Computed values

monoclinic C4H12CuN10O2 (space group P2_1/c) by r2SCAN+rVV10 => gap slope with pressure -188 meV/GPa, calculated gap slope with log volume 3.45 eV, calculated least direct gap slope with log volume 3.31 eV, hydrostatic bulk modulus 18.4 GPa
monoclinic HgRb2TeS (space group P2_1/m) by r2SCAN+rVV10 => gap slope with pressure 52.5 meV/GPa, calculated gap slope with log volume -0.74 eV, calculated least direct gap slope with log volume -0.74 eV, hydrostatic bulk modulus 14.1 GPa